Calculated properties

compound & symmetry & system & theory & remark & result \\
\hline
RhNi3 & - & film with its surfaces parallel to the (100) planes, film thickness ca. 8 Å, {0001} surface in the underlying hexagonal setting, Fe substitution at the outermost Ni positions & PBEsol & - & E_vac − EF 5.22 eV \\
tetragonal CaRuB & P4/nmm, tetragonal & neutral Ru self-interstitial, simulation box of 24 atoms & PBEsol & - & density of states N(E) averaged over approximately EF ± 0.4 eV 0.611 states/eV per atom \\
trigonal CsYSnCl6(11-20) slab & P312, trigonal & 14.3 Å thick film & r2SCAN & - & conduction band minimum below the vacuum level 2.48 eV \\
Cs2HgF4 & I4/mmm & (001) surface, 14.2 Å film & r2SCAN-L & doubtful: it includes the strain energy of another functional's geometry & surface energy per unit area 0.16 J/m2 \\
tetragonal PuTe2(101) slab & P4/nmm, tetragonal & 7.8 Å thick film & PBEsol & - & E_vac − EF 4.93 eV \\
monoclinic Sc8C2N2SeS3 & C2/m, monoclinic & - & PET-OMAD-S (machine-learned potential) & - & cell volume per atom 14.6 Å³/atom \\
tetragonal KNaLaNbO5 & P4/nmm, tetragonal & Ru replacing Nb, substitution level 1/4 & HSE06 & - & calculated widest band gap in the vicinity of the Fermi level 2.828 eV; calculated energy separation between the highest filled and lowest empty states 2.828 eV; total magnetization of the cell 3 Bohr magnetons \\
tetragonal La3AuZn2(110) slab & P4/mmm, tetragonal & 10.5 Å thick film & rMS-RPBEl & - & density of states N(E) averaged over approximately EF ± 0.2 eV 0.875 states/eV per atom \\
cubic ZrPtZnIn(110) slab & F-43m, cubic & 9.3 Å thick film & r2SCAN+SOC & doubtful & density of states N(E) averaged over approximately EF ± 0.2 eV 0.280 states/eV per atom \\
VNi & P4/nmm & neutral Ni vacancy, 32-atom cell & MS-PBEl & - & density of states N(E) averaged over approximately EF ± 0.4 eV 0.906 states/eV per atom \\
cubic BaSi2 & - & Bi replacing Si, substitution level 1/32 & WC & doubtful: the moment doesn't fit the electron count, so bands are partly filled on this k-mesh & total magnetization of the cell 0.740 Bohr magnetons; largest local spin magnetic moment μ_spin 0.052 Bohr magnetons \\
CuMoO4-III & P-1 & F substituting for O (next to 1 Cu and 1 Mo), 1 in 16 & LDA & not the ground state; doubtful & total magnetization of the cell 0.000 Bohr magnetons; largest local spin magnetic moment μ_spin 0.000 Bohr magnetons \\